Crystal; Symmetry; Method; Remark; Excess enthalpy over a mechanical mixture of Imm2 Pb₂SnSeTe₂ and Imm2 Pb₂SnSTe₂ [meV/atom]
Pb4Sn2SeSTe4; C2; PBE0; doubtful: the cell and its end members may not have kept one structure; -0.016